DFT results

Compound; Symmetry; Theory; Result; experimental value
V5Se8; C2/m; r2SCAN; "mass density 5.59 g/cc; signed distance to the hull of all other phases (positive above) -16 meV per atom; E_coh per atom 4.33 eV/atom; D(EF) 0.06 per eV per atom"; -
Ga2Te3; Cc; r2SCAN+rVV10; "mass density 5.56 g/cc; signed distance to the hull of all other phases (positive above) -4 meV per atom; E_coh per atom 3.10 eV/atom"; "Ga2Te3 (F-43m): cohesive energy 3.04 eV per atom (heats of formation); Ga2Te3 (sphalerite, F-43m): density 5.75 g/cm³"
Sr2ZnS3; Pnma; r2SCAN; "mass density 3.94 g/cc; signed distance to the hull of all other phases (positive above) 36 meV per atom; E_coh per atom 4.25 eV/atom"; -
BaRu2O6; P-31m; r2SCAN; "mass density 5.38 g/cc; signed distance to the hull of all other phases (positive above) -34 meV per atom; E_coh per atom 5.19 eV/atom"; -
lanthanum tungsten nitride; R3c; r2SCAN; "mass density 9.34 g/cc; signed distance to the hull of all other phases (positive above) -93 meV per atom; E_coh per atom 6.47 eV/atom"; -
KNaGdTaO5; P4/nmm; r2SCAN; "mass density 6.05 g/cc; signed distance to the hull of all other phases (positive above) -12 meV per atom; E_coh per atom 6.09 eV/atom"; -
tellurium; I4/mmm; r2SCAN+D4; "mass density 6.03 g/cc; D(EF) 0.678 per eV per atom"; Te (hexagonal-rhombohedral, metallic, P3121): density 6.24 g/cm³
Sr16Cu7MnO28; P1; r2SCAN+U; "mass density 5.39 g/cc; signed distance to the hull of all other phases (positive above) 17 meV per atom"; -
AgCd2InS4; Cm; r2SCAN+rVV10; "mass density 4.85 g/cc; signed distance to the hull of all other phases (positive above) 27 meV per atom; E_coh per atom 3.24 eV/atom"; -
Sr7ZnAl16Si16O64; P1; r2SCAN; "mass density 3.03 g/cc; signed distance to the hull of all other phases (positive above) 27 meV per atom; E_coh per atom 6.36 eV/atom"; -
Zn7Pt(O2)8; R-3; r2SCAN; "mass density 6.34 g/cc; signed distance to the hull of all other phases (positive above) 342 meV per atom; E_coh per atom 3.27 eV/atom"; -
Lu2Co2Al; Immm; r2SCAN; "mass density 9.41 g/cc; signed distance to the hull of all other phases (positive above) -1 meV per atom; E_coh per atom 4.68 eV/atom; D(EF) 0.74 per eV per atom"; -
Ag18NiN6Se5O18; P3; r2SCAN; "mass density 6.57 g/cc; signed distance to the hull of all other phases (positive above) 380 meV per atom; E_coh per atom 3.15 eV/atom"; -
Hg3Se2S; Cc; HSE06; "mass density 7.76 g/cc; signed distance to the hull of all other phases (positive above) 3 meV per atom"; -
Sr2Zn3As2O2; I4/mmm; r2SCAN; "mass density 5.81 g/cc; signed distance to the hull of all other phases (positive above) -4 meV per atom; E_coh per atom 3.64 eV/atom"; -
AgZn3InS5; C222_1; r2SCAN; "mass density 4.49 g/cc; signed distance to the hull of all other phases (positive above) 19 meV per atom; E_coh per atom 3.25 eV/atom"; -